Computed values

Calculations on palladium on the gallium site in GaAlSb2 [P-4m2] (alloy with ordered site occupancies) with DD-RSH-CAM yield a distance from the Pd atom to its nearest neighbour, Sb (charge 0) of 2.58 Å, a displacement of the Pd atom from the lattice site (charge 0) of 0.10 Å, a distance from the Pd atom to its nearest neighbour, Sb (charge -1) of 2.57 Å, a displacement of the Pd atom from the lattice site (charge -1) of 0.01 Å, a distance from the Pd atom to its nearest neighbour, Sb (charge -2) of 2.58 Å and a displacement of the Pd atom from the lattice site (charge -2) of 0.04 Å.